Calculations on Cu3PO4 in P-43m with r²SCAN (remark: has imaginary modes; may be too low, without LO-TO splitting) yield a highest phonon frequency of 1010 cm-1.